First-principles data

With LDA+SOC, we obtain for BaPtZn3 (Pm-3m) an atomic volume of 22 Å3/atom.
With r2SCAN+D3(BJ), we obtain for W2Re3S6Se4 (Cm) (at 2 GPa) an electronic density of states near the Fermi level (within about 0.4 eV) of 0.305 states/eV per atom.
With PET-OMat-S (machine-learned potential), we obtain for Nb5W4 (P-3m1, #164) (remark: without LO-TO splitting) a highest-frequency Γ mode without LO–TO splitting of 230 cm⁻¹.
Calculations on MoFe2Pt3 (P4/mmm, #123) with OFR2 yield a total magnetic moment per atom of 1.1 μ_B/atom.